Calculated properties

Crystal; System; Functional; Remark; Result
amorphous HfO2 with 6.7 OH per nm²; "reaction [C6H5O3P]H* + HfCl4 → [C6H5O3P]HfCl3* + HCl at a full inhibitor layer of phenylphosphonic acid (bound by PhPO3H2 + OH* → PC6H5O3* + H* + H2O; 3.3 per nm²), less one molecule per cell,, 1.19 nm² cell"; HSE06-D3(BJ)//r2SCAN+rVV10; "not checked against measurements; one patch of a glass that a learned potential made"; "apparent barrier (transition state vs. separated reactants) -0.98 eV; activation barrier relative to the adsorbed state 0.68 eV; reaction energy with the products still adsorbed, referenced to the separated reactants -1.26 eV; overall energy change of reaction from isolated reactants to isolated products -0.96 eV"
bare TiN(100) slab; "reaction Ru(cymene)(chd) → Ru(cymene)* + chd* (Ru(cymene)(chd) = (1,3-cyclohexadiene)(p-cymene)ruthenium) at a full inhibitor layer of butanethiol (bound by BuSH → C4H9S* + ½ H2; 5.6 per nm²), less one molecule per cell,, cell footprint 1.78 nm², gas pressure set to 10 Pa"; transition-state theory on rev-vdW-DF2//r2SCAN+rVV10; "not checked against measurements; from a constrained structure, not a true saddle; the final products' energy is unknown; the reference layer relaxed to a lower form; with estimated vibrations"; "log10 of the net rate per site in s⁻¹ at 150 °C, for this reaction in the absence of competing ones -102.7; log10 of the net rate per site in s⁻¹ at 250 °C, for this reaction in the absence of competing ones -83.5; log10 of the net rate per site in s⁻¹ at 350 °C, for this reaction in the absence of competing ones -70.5"
α-cristobalite SiO2(101) slab terminated by single silanols at a coverage of 4.9 nm⁻²; reaction O-H* + Hf(MeCp)2Me(OMe) → O-Hf(MeCp)2Me* + MeOH (Hf(MeCp)2Me(OMe) = methoxo(methyl)bis(methylcyclopentadienyl)hafnium), 1.63 nm² periodic slab model; r2SCAN+rVV10; not checked against measurements; "reaction energy with the products still adsorbed, referenced to the separated reactants -1.53 eV; overall energy change of reaction from isolated reactants to isolated products -0.78 eV; energy required to desorb the gaseous product 0.75 eV"